First-principles data

1. substitutional Ga on the Si site near the interface of SiO₂ on the polar faces of GaN, 2.0 Å inside the a-SiO₂ layer, measured from interface 1 with the Ga-face (0001) of GaN, site bonded to 4 O atoms: HSE06 hybrid DFT (remark: one site in one model; this method missed its lab check) vertical charge transition level above the GaN VBM (charge 0 → -1) 2.38 eV, E_rel (q: 0 → -1, after the vertical transition) 1.43 eV, vertical charge transition level above the GaN VBM (charge -1 → 0) 0.04 eV, E_rel (q: -1 → 0, after the vertical transition) 0.91 eV, mass-weighted displacement ΔQ between charge states 0 and -1 4.4 amu^½ Å
2. near-interface interstitial H atom in the HfO₂-on-GaN(0001) stack, in a-HfO₂, 1.0 Å from interface 1 with the Ga face (0001) of GaN, relaxed with 1 O bond(s) at charge +1 and 2 Hf bond(s) at charge -1: HSE06 hybrid DFT (remark: one site in one model; one charge is only metastable; the H stays a proton, with its electrons on the stack's own atoms; this method missed its lab check) vertical charge transition level above the GaN VBM (charge 0 → +1) 2.61 eV, E_rel (q: 0 → +1, after the vertical transition) 1.22 eV, mass-weighted displacement ΔQ between charge states +1 and 0 4.7 amu^½ Å